First-principles data

clean (110) facet of W, full inhibitor layer of butyl(dimethylamino)dimethylsilane (bound by SiMe2(nBu)(NMe2) → SiC8H20N* + ½ H2), A = 1.48 nm², θ = 2.0 molecules nm⁻²
functional: r²SCAN+rVV10
remark: this method missed its lab check on layers' densities and losses
average ΔE of reaction per molecule: -1.48 eV
reaction energy for reinstating the most weakly bound molecule in the layer: -0.94 eV

the aqueous equilibrium [TiO(OH)4]²⁻ + C2H4O2 ⇌ [TiO(C2H3O2)(OH)3(H2O)]²⁻, ligand, in any protonation state: acetate
functional: r²SCAN-D4/SMD//B3LYP-D4 with no outer waters
remark: not checked against measurements, and ωB97M-V/SMD's mean absolute error on binding constants is 8.1 log units
log_10 K (25 °C): 6.2

Se1 Zn1, P-on-Zn substitution
functional: DD-RSH-CAM
most positive stable charge state: 3 e

fluorine-containing [1-10] symmetric tilt boundary Σ11(332) in bcc molybdenum, solute in interstitial positions, 1.07 per nm² of boundary area
functional: r2SCAN
shortest F-Mo contact: 2.15 Å
Bader charge on the fluorine solute: -0.81 e
grain boundary expansion relative to the clean boundary, measured along the boundary normal: 0.05 Å

InGaZnO4 with an amorphous structure, O atom (bonded to 3 Ga; 3.18 Å from the defect) at interstitial H (charge -1; as a hydroxyl; nearest metals Ga at 2.4 Å, Ga at 2.6 Å, Zn at 2.9 Å, In at 2.9 Å and Zn at 3.0 Å)
functional: r2SCAN
remark: such values missed their lab check; a learned potential made the glass; it may ionize in a larger cell; metals trap two of the electrons, and in HSE06 such forms are almost never as stable as charge +1; includes a lasting rearrangement of the glass
C_Q(¹⁷O): 5.56 MHz
EFG asymmetry parameter η: 0.15

layered hexagonal Al0.83Sc0.17N alloyed with In (4.17% of the cation sublattice), flat layers imposed, zero external stress, random alloy modelled by one Al38Sc8In2N48 SQS
functional: PBEsol
remark: not checked against measurements
ΔE relative to wurtzite: 137.9 meV per formula unit

the reaction Ru(PhEt)(chd)* → Ru(cyclo[CH2CHCHCHCHCH])(PhEt)* + H* on Ru(0001) precovered with 5.0 H per nm², 1.59 nm² cell, PhEt: ethylbenzene, chd: 1,3-cyclohexadiene
functional: harmonic transition-state theory on rev-vdW-DF2
remark: this method missed its lab check on clean surfaces' barriers; the search may have missed a lower arrangement of the layer; may be too fast, as any rise to the separated fragments isn't counted
log10(kf/s⁻¹) at 200 °C: 1.5
log10(kf/s⁻¹) at 300 °C: 3.5
log10(kf/s⁻¹) at 400 °C: 4.9

diamond cubic Si (space group Fd-3m), Sn on Si's site next to a vacancy of Si, charge +1, spin 1/2, about C2h symmetry, nucleus: Si with 3 Si at 2.35 to 2.39 Å and 1 Sn at 2.87 Å, with the most spin, mean of 2 alike
functional: HSE06
remark: sensitive to the k-mesh; the isotropic part lacks core polarization
smallest-magnitude principal value of the ²⁹Si hyperfine tensor: -127 MHz
intermediate-magnitude principal value of the ²⁹Si hyperfine tensor: -128 MHz
²⁹Si HF tensor principal value Aii (largest in magnitude): -198 MHz

the second intermediate in the aqueous cleavage of the Si-Si bond of SiH(OH)-SiH2 in the ring SiH(OH)(SiH2)3 (a cluster model of amorphous silicon) by F⁻, 3 further explicit waters, etchant at 1 mol/L, associative path; at this point: with the bond broken and a new group on the center
functional: B3LYP-D4/C-PCM
Si-Si bond distance (bond to the leaving group): 4.162 Å
new Si–F bond length: 1.642 Å
∠(new bond, bond to LG): 162 °

Be (space group P6_3/mmc), shear displacement of 1/3[-12-10] across the (10-11) slip plane
functional: RPBE on r²SCAN geometries
remark: not checked against measurements
γ_usf with in-plane atomic positions held fixed and relaxation along the plane normal: 1566 mJ/m²

gas-phase dissociative ionization e⁻ + Te(iPr)F → TeF⁺ + iPr + 2 e⁻
functional: ωB97M-V//ωB97X-D3(BJ)
remark: not checked against measurements
0 K thermochemical threshold energy: 11.31 eV

β-Si3N4(0001) with 6.0 NH2 and 6.0 NH per nm², band of the N-H stretch of weakly hydrogen-bonded NH bonded to two Si (2 modes per cell) at the reacting site before the step N-H* + SiH2I2 → N-SiH2I* + HI, 1.5 nm² cell
functional: r²SCAN+rVV10
remark: not checked against measurements
absolute IR intensity A per cell (E-field perpendicular to the surface): 22 km/mol